Calculated properties

r²SCAN gives La2Cu2Zn [C2/c] a states at the Fermi level per eV per atom of its element (La 5d) of 1.34, a states at the Fermi level per eV per atom of its element (La 4f) of 0.15, a states at the Fermi level per eV per atom of its element (Cu 3d) of 0.097 and a states at the Fermi level per eV per atom of its element (Zn 3d) of 0.013.